{"compound": "Ce2Rb3S6Sr", "space_group": "C2/m, No. 12", "method": "r2SCAN+rVV10", "Bader volume averaged over Rb sites [Å³]": 28.3, "Bader volume averaged over Sr sites [Å³]": 19.0, "Bader volume averaged over Ce sites [Å³]": 19.6, "Bader volume averaged over S sites [Å³]": 34.8}
{"compound": "TlSbSiSe4", "space_group": "P21/m", "method": "r2SCAN+rVV10", "Bader volume averaged over Tl sites [Å³]": 30.9, "Bader volume averaged over Sb sites [Å³]": 23.0, "Bader volume averaged over Si sites [Å³]": 7.8, "Bader volume averaged over Se sites [Å³]": 33.0}